| compound | space group | system | functional | remark | result |
|---|---|---|---|---|---|
| scandium germanide Sc5Ge3 | P63/mcm, no. 193 | tin atom occupying a germanium lattice site, 1/12 substitution | BEEF-vdW | - | density of states within about 0.4 eV of the Fermi level 0.683 states/eV per atom |
| Ba2Ta5O9 | P4/mmm | - | HSE | - | density of states within about 0.4 eV of the Fermi level 0.100 states/eV per atom |
| Cr-Pt-Au compound CrPt2Au | P4/mmm, no. 123 | zinc atom occupying a platinum lattice site, 1/16 substitution | r²SCAN | - | density of states within about 0.4 eV of the Fermi level 0.691 states/eV per atom; spin polarisation near the Fermi level 65.71 %; net spin moment of the cell 27.82 μB; largest spin moment on one atom 3.476 μB |
| Ca-Zn compound Ca5Zn3 | Fmmm, no. 69 | magnesium atom occupying a zinc lattice site (site 2 of 3), 1/12 substitution | GGA-PBEsol | - | density of states within about 0.4 eV of the Fermi level 0.903 states/eV per atom |
| Sc-Rh-Zn-Ga compound Sc2Rh4ZnGa | P4/mmm, no. 123 | neutral gallium vacancy defect, 32 atoms per supercell | GGA-PBEsol | - | density of states within about 0.4 eV of the Fermi level 0.445 states/eV per atom |
| Rh-In-Bi compound RhInBi | F-43m, no. 216 | copper atom occupying a rhodium lattice site, 1/8 substitution | GGA-PBEsol | - | density of states within about 0.4 eV of the Fermi level 0.428 states/eV per atom |
| Ru-Pt-Cu-Al compound RuPt3Cu2Al2 | Fmmm, no. 69 | - | GGA-PBEsol | - | density of states within about 0.4 eV of the Fermi level 0.470 states/eV per atom |
| Ag-Zn compound Ag4Zn3 | P6/mmm, no. 191 | gold atom occupying a silver lattice site (14-fold site), Au doping level: 6.25% | HISS | doubtful: the cells may differ in a second way, such as a distortion that only some of them made, so their differences needn't come from the stated change | density of states within about 0.4 eV of the Fermi level 0.277 states/eV per atom |
| PuP | Fm-3m | As substituting for P, 1 in 16 | r²SCAN | doubtful: the cell isn't fully relaxed | density of states within about 0.4 eV of the Fermi level 1.188 states/eV per atom; spin polarisation near the Fermi level 94.44 %; net spin moment of the cell 79.8 μB; largest spin moment on one atom 4.683 μB |
| scandium palladium antimonide ScPd6Sb | P4/mmm, no. 123 | gallium atom occupying an antimony lattice site, 1/4 substitution | HSE | - | density of states within about 0.4 eV of the Fermi level 0.260 states/eV per atom |
| Pd-Ag-Cu compound Pd2AgCu5 | I4/mmm, no. 139 | neutral silver-on-copper antisite defect (next to 2 Ag, 6 Cu and 4 Pd), 32 atoms per supercell | r²SCAN | - | density of states within about 0.4 eV of the Fermi level 0.310 states/eV per atom |
| scandium hafnium nitride Sc3Hf5N8 | R-3m, no. 166 | neutral nitrogen vacancy defect (next to 4 Hf and 2 Sc), 32 atoms per supercell | r²SCAN+SOC | - | density of states within about 0.4 eV of the Fermi level 0.237 states/eV per atom |
| Ti-Co-Au compound TiCo4Au | F-43m, no. 216 | - | GGA-PBEsol | doubtful | density of states within about 0.4 eV of the Fermi level 1.228 states/eV per atom; spin polarisation near the Fermi level -62.02 %; largest spin moment on one atom 1.433 μB |
| chromium gallium carbide Cr3GaC | Cmcm, no. 63 | neutral interstitial nitrogen, 30 atoms per supercell | HSE | - | density of states within about 0.4 eV of the Fermi level 0.254 states/eV per atom; spin polarisation near the Fermi level -30.48 %; net spin moment of the cell 28.98 μB; largest spin moment on one atom 2.051 μB |
| Ni4BC | I422, no. 97 | - | HSE | - | density of states within about 0.4 eV of the Fermi level 0.329 states/eV per atom |
| Ba-Bi compound Ba5Bi3 | P63/mcm, no. 193 | - | HSE | - | density of states within about 0.4 eV of the Fermi level 0.325 states/eV per atom |